Simulation summary

* antiperovskite CdNi3C: r2SCAN meta-GGA density 8.92 g/cm³, energy above competing phases 20 meV/atom, cohesive energy 4.51 eV/atom, states at Fermi level 0.88 per eV per atom